Computed values

Pd₄CoNi₃Ge₄ (space group #121) / PBEsol / formation energy -0.48 eV per atom
CoAg₂Cu₂ (space group #139) / MACE-MPA-0 (machine-learned potential) / formation energy 0.17 eV per atom